Crystal & Symmetry & Case & Theory & Remark & Result \\
\hline
orthorhombic CoCuSi2 & No. 26 & +2% (001) biaxial strain, out-of-plane dimension fixed & WC & - & electronic DOS in a window of about ±0.2 eV centered on the Fermi energy 0.328 states/eV per atom \\
Fe2BiCl & - & sheet & vdW-DF-cx & - & electronic DOS in a window of about ±0.2 eV centered on the Fermi energy 0.470 states/eV per atom; spin polarization near E_F 18.80 %; largest local spin magnetic moment μ_spin 2.487 μB \\
trigonal Al2Cu & No. 164 & ε_biax = +2.4% in the (0001) plane & PBEsol & - & electronic DOS in a window of about ±0.2 eV centered on the Fermi energy 0.248 states/eV per atom \\
monoclinic Fe2RuNi & No. 10 & at the lattice parameters of Fe2CoNi & PBE & - & electronic DOS in a window of about ±0.2 eV centered on the Fermi energy 1.365 states/eV per atom; mean carrier speed at the Fermi energy 2.564 10⁵ m/s; spin polarization near E_F 4.51 %; largest local spin magnetic moment μ_spin 1.976 μB \\
GdBi & Fm-3m & - & LDA & doubtful & electronic DOS in a window of about ±0.2 eV centered on the Fermi energy 0.157 states/eV per atom; spin polarization near E_F 14.39 % \\
tetragonal InP & No. 140 & - & PBEsol & - & electronic DOS in a window of about ±0.2 eV centered on the Fermi energy 0.547 states/eV per atom \\
3C-BaRuO3 & - & sheared by +1.5% between the [110] and [001] axes & PBE & - & electronic DOS in a window of about ±0.2 eV centered on the Fermi energy 0.443 states/eV per atom; spin polarization near E_F -5.69 %; largest local spin magnetic moment μ_spin 1.462 μB \\
tetragonal KLaIrO4 & No. 107 & ε_biax = +1.5% in the (110) plane & r2SCAN+rVV10 & - & electronic DOS in a window of about ±0.2 eV centered on the Fermi energy 0.524 states/eV per atom \\
rhombohedral Nb2CO & No. 166 & - & PBE & - & electronic DOS in a window of about ±0.2 eV centered on the Fermi energy 0.299 states/eV per atom; mean carrier speed at the Fermi energy 7.062 10⁵ m/s \\
trigonal Ge2SbGaTe5 & No. 156 & ε_biax = +1.5% in the (0001) plane & LDA & doubtful & electronic DOS in a window of about ±0.2 eV centered on the Fermi energy 0.269 states/eV per atom \\
Cu & - & at a pressure of 7.5 GPa & LDA & - & electronic DOS in a window of about ±0.2 eV centered on the Fermi energy 0.278 states/eV per atom; mean carrier speed at the Fermi energy 11.45 10⁵ m/s \\
tetragonal Sr2AgO4 & No. 139 & +1% [100] uniaxial strain & PBE & doubtful & electronic DOS in a window of about ±0.2 eV centered on the Fermi energy 0.183 states/eV per atom \\